Calculated properties

Calculations on CuGaAsCl [Cc, no. 9] (under uniaxial strain of +1.5% in the [010] direction, other dimensions fixed) with MACE-MPA-0 (machine-learned potential) yield an energy relative to the unstrained cell of 0.510 meV/atom and a uniaxial stress, positive in tension of 0.443 GPa. Calculations on Ge2SbGaTe5 [P3m1] with PBEsol yield a density of states within about 0.2 eV of the Fermi level of 0.295 states/eV per atom. With PBE, we obtain for Ir2PdNiSi4 [Pm] (+1.5% shear strain between [100] and [010]) a density of states within about 0.2 eV of the Fermi level of 0.261 states/eV per atom, an energy relative to the unstrained cell of 0.846 meV/atom and a shear stress of 1.267 GPa. With r2SCAN, we obtain for ZrMoSiGe [Pmmm, no. 47] a lattice constant a of 3.535 Å, a lattice constant b of 4.000 Å, a lattice constant c of 4.689 Å, a density of 7.210 g/cm³, a mean distance to the nearest neighbour of 2.669 Å and a shortest distance from Mo to its first shell of neighbours of 2.669 Å.